Calculated properties

r2SCAN+U predicts that BaMnCO3F2 (P6_3/m, hexagonal) has a principal EFG component Vzz at the Ba site of 1.76 ×10²¹ V/m², a Ba-site field-gradient asymmetry parameter of 0.00, a magnitude of the Ba quadrupole coupling constant of 10.1 MHz, a maximum barium nuclear quadrupole resonance (NQR) frequency of 5.03 MHz, a principal EFG component Vzz at the Mn site of -4.38 ×10²¹ V/m² and a Mn-site field-gradient asymmetry parameter of 0.01. DFT-r2SCAN predicts that Pd4MgSc5 (P4/mmm, tetragonal) has a principal EFG component Vzz at the Mg site of -0.17 ×10²¹ V/m², a Mg-site field-gradient asymmetry parameter of 0.00, a magnitude of the Mg quadrupole coupling constant of 0.830 MHz and a maximum magnesium nuclear quadrupole resonance (NQR) frequency of 0.249 MHz. DFT-r2SCAN predicts that sodium scandium diphosphate (P2_1/c, monoclinic) has a principal EFG component Vzz at the Na site of -0.32 ×10²¹ V/m², a Na-site field-gradient asymmetry parameter of 0.34, a magnitude of the Na quadrupole coupling constant of 0.799 MHz, a maximum sodium nuclear quadrupole resonance (NQR) frequency of 0.407 MHz, a principal EFG component Vzz at the Sc site of -1.02 ×10²¹ V/m² and a Sc-site field-gradient asymmetry parameter of 0.38. r2SCAN+rVV10 predicts that CePbRb2S4 (P2/m, monoclinic) has a principal EFG component Vzz at the Pb site of 3.86 ×10²¹ V/m² and a Pb-site field-gradient asymmetry parameter of 0.16. DFT-r2SCAN predicts that IrNi2Cr (I-4m2, tetragonal) has a principal EFG component Vzz at the Cr site of -1.40 ×10²¹ V/m², a Cr-site field-gradient asymmetry parameter of 0.86, a magnitude of the Cr quadrupole coupling constant of 5.07 MHz and a maximum chromium nuclear quadrupole resonance (NQR) frequency of 2.83 MHz. r2SCAN+rVV10 predicts that C12H8CuIN2 (P-1, triclinic) has a principal EFG component Vzz at the Cu site of 6.13 ×10²¹ V/m², a Cu-site field-gradient asymmetry parameter of 0.26, a magnitude of the Cu quadrupole coupling constant of 32.6 MHz, a maximum copper nuclear quadrupole resonance (NQR) frequency of 16.5 MHz, a principal EFG component Vzz at the I site of 33.0 ×10²¹ V/m² and an I-site field-gradient asymmetry parameter of 0.32. r2SCAN+rVV10 gives InGeF5 (C2/m) a principal EFG component Vzz at the In site of -2.20 ×10²¹ V/m², an In-site field-gradient asymmetry parameter of 0.04, a magnitude of the In quadrupole coupling constant of 41.0 MHz, a maximum indium nuclear quadrupole resonance (NQR) frequency of 6.83 MHz, a principal EFG component Vzz at the Ge site of -9.91 ×10²¹ V/m² and a Ge-site field-gradient asymmetry parameter of 0.51. DFT-r2SCAN gives Nb3Si2 (P4/mbm, tetragonal) a principal EFG component Vzz at the Si site of -1.60 ×10²¹ V/m² and a Si-site field-gradient asymmetry parameter of 0.99.